Computed values

With r²SCAN+rVV10, we obtain for a surface N atom (bonded to 6 Ti; 2.2 Å below the surface's top heavy atom; one of 13 alike) of clean TiN(100) a N-Ti bond length (min) of 2.00 Å and a largest bond length d(N–Ti) of 2.13 Å.